NiIn2O4 (I4/mmm) was studied in PET-OMat-S (machine-learned potential), where its frequency of the lowest Γ-point optical mode (negative values denote imaginary frequencies) equals -209.5 1/cm. Within PET-MAD-S 1.6 (machine-learned potential), YAl3B2N6 (Cm) is found to have a ΔE_f of -1.05 eV per atom. Within PBE+U, MgEuCoAl3 (Pmma) is found to have a theoretical k-mesh bandgap (can be wider than the actual bandgap, values under 0.1 eV given as 0) of 0.00 eV. MoSSe (P-3m1) was studied in optB88-vdW, where its elastic tensor component C33 equals 49.26 GPa, its elastic tensor component C44 equals 12.39 GPa and its Poisson's ratio (Hill) equals 0.240.